First-principles data

According to r²SCAN, InRh2Zr2 [P4/mbm] has a lattice constant a of 7.514 Å and a lattice constant c of 3.309 Å.
According to optB86b-vdW, a neutral missing silicon atom (v_Si) (4-fold site) in PtYSi2 [P2_1/m] (32-atom supercell) has a density of states within about 0.4 eV of the Fermi level of 0.393 states/eV per atom.
According to DD-RSH-CAM, silver incorporated on the silicon sublattice (Ag_Si) in nickel(II) orthosilicate [Fd-3m] (1-in-4 replacement) has a calculated widest gap near the Fermi level of 1.870 eV, a calculated gap between filled and empty levels of 0.000 eV, a net spin moment of the cell of 13 μB and a largest spin moment on one atom of 1.815 μB.
At the rev-vdW-DF2 level, sodium incorporated on the hafnium sublattice (Na_Hf) in hafnium pentatelluride [Cmcm] (1-in-6 replacement) shows a substitution energy of 2.46 eV.